Calculations on neutral antisite Ti on the In sublattice (Ti_In) in hexagonal Ti4ZnInN2 [P-6m2, hexagonal] (cell size N_atoms = 32) with r2SCAN+D3(BJ) yield a density of states within about 0.4 eV of the Fermi level of 0.557 states/eV per atom.